Computed values

AlTaO4 [F-43m, no. 216] (on the lattice of GaTaO4) was studied in DFT-PBEsol, where its lowest ω_opt(Γ) (< 0 if imaginary) equals 136.2 1/cm, its average high-frequency dielectric constant equals 2.227, its isotropically averaged refractive index n(λ → ∞) equals 1.492 and its signed birefringence (nε − nω) equals 0.000.